Calculated properties

With r2SCAN, we obtain for Lu3IrO7 (space group P21/m, monoclinic) an elastic modulus c44 of 86.8 GPa, an elastic modulus c55 of 77.8 GPa, an elastic modulus c66 of 101 GPa, an elastic modulus c15 of -6.5 GPa, an elastic modulus c25 of -22.8 GPa and an elastic modulus c35 of -26.0 GPa.

With r2SCAN, we obtain for FeRu5Al4 (space group P4/mmm, tetragonal) an elastic modulus c11 of 346 GPa, an elastic modulus c12 of 162 GPa, an elastic modulus c13 of 164 GPa, an elastic modulus c33 of 348 GPa, an elastic modulus c44 of 143 GPa and an elastic modulus c66 of 145 GPa.

Calculations on Tl3YBi2S6 (space group C2/m) with r2SCAN+rVV10 yield an elastic modulus c11 of 91.4 GPa, an elastic modulus c12 of 27.7 GPa, an elastic modulus c13 of 35.5 GPa, an elastic modulus c22 of 91.4 GPa, an elastic modulus c23 of 35.4 GPa and an elastic modulus c33 of 73.8 GPa.

Calculations on Cu2SiO3 (space group Cmc21, orthorhombic) with r2SCAN yield an elastic modulus c44 of 34.8 GPa, an elastic modulus c55 of 4.3 GPa and an elastic modulus c66 of 1.6 GPa.

With r2SCAN, we obtain for Y6MgZn5 (space group Immm, orthorhombic) an elastic modulus c44 of 42.0 GPa, an elastic modulus c55 of 24.0 GPa and an elastic modulus c66 of 47.8 GPa.

Calculations on SrY2Se3 (space group P-3m1, trigonal) with r2SCAN+rVV10 yield an elastic modulus c11 of 112 GPa, an elastic modulus c12 of 44.0 GPa, an elastic modulus c13 of 52.6 GPa, an elastic modulus c33 of 109 GPa, an elastic modulus c44 of 58.4 GPa and an elastic modulus c14 of 28.0 GPa.

Calculations on ScNiZn4 (space group Pmma, orthorhombic) with r2SCAN yield an elastic modulus c44 of 39.7 GPa, an elastic modulus c55 of 51.6 GPa and an elastic modulus c66 of 76.6 GPa.

With r2SCAN, we obtain for NbMnFeAl (space group F-43m, cubic) an elastic modulus c11 of 189 GPa, an elastic modulus c12 of 121 GPa and an elastic modulus c44 of 106 GPa.

Calculations on PtCuAuZn (space group Pmmm, orthorhombic) with r2SCAN yield an elastic modulus c11 of 219 GPa, an elastic modulus c12 of 150 GPa, an elastic modulus c13 of 143 GPa, an elastic modulus c22 of 253 GPa, an elastic modulus c23 of 158 GPa and an elastic modulus c33 of 249 GPa.

With r2SCAN, we obtain for LaNiC2 (lanthanum nickel carbide) (space group Cc, monoclinic) an elastic modulus c11 of 240 GPa, an elastic modulus c12 of 84.1 GPa, an elastic modulus c13 of 86.1 GPa, an elastic modulus c22 of 233 GPa, an elastic modulus c23 of 90.0 GPa and an elastic modulus c33 of 297 GPa.

Calculations on FeCoP2 (space group P21/m, monoclinic) with r2SCAN yield an elastic modulus c46 of 0.9 GPa.

Calculations on LaIr4Ga6 (space group P-6m2) with r2SCAN yield an elastic modulus c11 of 223 GPa, an elastic modulus c12 of 134 GPa, an elastic modulus c13 of 134 GPa, an elastic modulus c33 of 213 GPa and an elastic modulus c44 of 51.8 GPa.

Calculations on Ta2Ni3Ir3 (space group Pmmm) with r2SCAN yield an elastic modulus c11 of 440 GPa, an elastic modulus c12 of 239 GPa, an elastic modulus c13 of 215 GPa, an elastic modulus c22 of 438 GPa, an elastic modulus c23 of 204 GPa and an elastic modulus c33 of 416 GPa.

Calculations on Co2IrPd (space group P4/mmm, tetragonal) with r2SCAN yield an elastic modulus c11 of 388 GPa, an elastic modulus c12 of 86.7 GPa, an elastic modulus c13 of 177 GPa, an elastic modulus c33 of 297 GPa, an elastic modulus c44 of 129 GPa and an elastic modulus c66 of 74.4 GPa.

Calculations on Mn(OH)Cl (space group Pnma, orthorhombic) with r2SCAN+U+rVV10 yield an elastic modulus c11 of 79.7 GPa, an elastic modulus c12 of 34.6 GPa, an elastic modulus c13 of 18.9 GPa, an elastic modulus c22 of 100 GPa, an elastic modulus c23 of 27.3 GPa and an elastic modulus c33 of 48.7 GPa.

Calculations on YPt9Al2 (space group P4/mmm, tetragonal) with r2SCAN yield an elastic modulus c11 of 299 GPa, an elastic modulus c12 of 182 GPa, an elastic modulus c13 of 181 GPa, an elastic modulus c33 of 307 GPa, an elastic modulus c44 of 101 GPa and an elastic modulus c66 of 94.0 GPa.

With r2SCAN, we obtain for La2RuRh4B4 (space group Fmmm, orthorhombic) an elastic modulus c44 of 84.7 GPa, an elastic modulus c55 of 89.9 GPa and an elastic modulus c66 of 92.1 GPa.

Calculations on monoclinic promethium oxide with r2SCAN yield an elastic modulus c11 of 168 GPa, an elastic modulus c12 of 127 GPa, an elastic modulus c13 of 75.7 GPa, an elastic modulus c22 of 248 GPa, an elastic modulus c23 of 98.8 GPa and an elastic modulus c33 of 271 GPa.

Calculations on MgV4O8 (space group Pm) with r2SCAN+U yield an elastic modulus c44 of 80.7 GPa, an elastic modulus c55 of 54.1 GPa, an elastic modulus c66 of 71.4 GPa, an elastic modulus c15 of 29.3 GPa, an elastic modulus c25 of 27.2 GPa and an elastic modulus c35 of 56.2 GPa.

Calculations on La6RuRh2Ir (space group R3, rhombohedral) with r2SCAN yield an elastic modulus c15 of -1.1 GPa.

With r2SCAN, we obtain for Y3Mg3RhCuZn (space group P-6, hexagonal) an elastic modulus c11 of 90.4 GPa, an elastic modulus c12 of 40.1 GPa, an elastic modulus c13 of 59.1 GPa, an elastic modulus c33 of 84.2 GPa and an elastic modulus c44 of 39.3 GPa.

With r2SCAN, we obtain for ZrNiAuAl (space group P-3m1, trigonal) an elastic modulus c11 of 259 GPa, an elastic modulus c12 of 111 GPa, an elastic modulus c13 of 98.3 GPa, an elastic modulus c33 of 248 GPa, an elastic modulus c44 of 67.2 GPa and an elastic modulus c14 of -19.5 GPa.

With r2SCAN, we obtain for Sc2Mg3Ag3 (space group R3m, rhombohedral) an elastic modulus c11 of 119 GPa, an elastic modulus c12 of 51.9 GPa, an elastic modulus c13 of 35.6 GPa, an elastic modulus c33 of 136 GPa, an elastic modulus c44 of 22.8 GPa and an elastic modulus c14 of -14.4 GPa.

Calculations on SrCaCuAu (space group Amm2, orthorhombic) with r2SCAN yield an elastic modulus c11 of 68.2 GPa, an elastic modulus c12 of 31.9 GPa, an elastic modulus c13 of 31.4 GPa, an elastic modulus c22 of 57.5 GPa, an elastic modulus c23 of 29.6 GPa and an elastic modulus c33 of 55.3 GPa.